Simulation summary

Crystal  Symmetry  Functional  Result
La5Si4  P41212  r2SCAN  orbital-resolved DOS at EF for La 5d (eV⁻¹ per La atom) 0.96; orbital-resolved DOS at EF for La 4f (eV⁻¹ per La atom) 0.075; orbital-resolved DOS at EF for Si 3p (eV⁻¹ per Si atom) 0.18
orthorhombic magnesium hafnium oxide (MgHfO3)  Cmcm  r²SCAN shifted to the HSE06 gap  direct absorption onset at α = 1 μm⁻¹ 4.99 eV; theoretical E_onset − Eg 0.41 eV; direct absorption onset at α = 10 μm⁻¹ 6.08 eV; direct absorption coefficient at 589 nm 0.00 per μm; η_max of an ideal 0.5 μm thick solar cell (direct transitions only) 0.0 %
monoclinic silver tin chloride (Ag3SnCl7)  Cm  r²SCAN+rVV10  electron effective mass m* 0.51 mₑ
monoclinic Ag4SF4  C2/m  r2SCAN  wavelength of the reflectance dip 580 nm; R_min at the reflectivity dip 15 %
Sr2Cu2Ga3  C2/m  r2SCAN  ρ × λ (worst axis) 25.4 ×10⁻¹⁶ Ω m²
tetragonal iron vanadium selenide (FeVSe2)  P-4m2  r²SCAN+rVV10  principal component of the electric field gradient at the selenium site 5.94 ×10²¹ V/m²; quadrupole asymmetry parameter for selenium 0.19
monoclinic SrH2Cl2  C2/m  HSE06  theoretical band gap 7.39 eV
monoclinic holmium nickel boride (HoNi2B2)  C2/c  r2SCAN  magnitude of CQ(B) 0.825 MHz; highest nuclear quadrupole resonance frequency of boron 0.435 MHz
Hf3TiAl8  R3m  r2SCAN  unscreened free-electron (Drude) plasma energy 2.07 eV; lowest-energy plasmon 16.93 eV; total solar absorptance of an opaque surface 41 %; visible light transmittance of a 10 nm film 14 %; width of the energy range where the principal components of Re ε differ in sign 0.00 eV; average imaginary part of the interband relative permittivity (800–2500 nm) 39
orthorhombic yttrium aluminum germanide (Y3Al2Ge2)  Immm  r2SCAN  log-log slope of magnetic moment versus volume -3.45; bulk modulus 78.5 GPa
C8H12O2  P-1  r²SCAN+rVV10  me* (DOS) 11 mₑ; effective density of states in the conduction band at room temperature 8.9e+20 cm⁻³; energy separation to the next conduction band 0.42 eV; effective hole mass 11 mₑ; valence band DOS mass 11 mₑ; 300 K effective density of valence-band states NV 9.7e+20 cm⁻³
monoclinic Cu2CdGeSe3S  Cm  r²SCAN shifted to the HSE06 gap  refractive index for 589 nm light polarised at an angle of 3° to the a-axis 3.27; index of refraction for b-polarized light (589 nm) 3.31; RI at 589 nm (close to the ab-plane normal) 3.50
LaB3O6  P21/c  r2SCAN  principal component of the electric field gradient at the lanthanum site 14.1 ×10²¹ V/m²; quadrupole asymmetry parameter for lanthanum 0.73; magnitude of CQ(La) 70.3 MHz; highest nuclear quadrupole resonance frequency of lanthanum 14.2 MHz
Cu6TaVSe8  P-4m2  r2SCAN  shear modulus 24.1 GPa; Young's modulus of elasticity 59.8 GPa; Poisson coefficient 0.24; calculated density 5.82 g cm⁻³; bulk modulus 38.9 GPa; universal elastic anisotropy index 0.22
tetragonal intermetallic YRhPt2  P4/mmm  r2SCAN  reflectivity at 450 nm 56 %; reflectivity at 550 nm 45 %; reflectivity at 633 nm 54 %; reflectivity at 650 nm 57 %
triclinic C16H14F2N2O2  P-1  r²SCAN + spin-orbit coupling  electronic band gap at the r2SCAN+SOC level 3.74 eV